[r2SCAN] a Ga dangling bond (backed by three N) with Si in place of the Ga near the interface of SiO2 on the polar faces of GaN, 0.7 Å into the GaN from interface 1, the Ga face, (0001), of GaN against SiO2 (remark: one site in one model; the same calculation in HSE06 missed its lab check): transition level above valence band of GaN (+2/+1) = 1.28 eV, transition level above valence band of GaN (+1/0) = 2.35 eV